Simulation summary

Tl2Pb2O3 in I213 was studied in r2SCAN+rVV10, where its total magnetic moment per atom equals 0.00 Bohr magnetons per atom.
cotunnite-type zirconium oxide was studied in PBE0, where its formation energy from the elements equals -3.51 eV atom⁻¹. As measured, ZrO2 (phase not stated) has a formation enthalpy of -1100.8 kJ/mol (298 K).
AcNbO4 in I4_1/a, No. 88 was studied in HSE, where its computed minimum direct energy gap equals 6.07 eV.
ScIn3Cl6 in P2_1/c, No. 14 was studied in r2SCAN+rVV10, where its V/N equals 27.8 Å3/atom.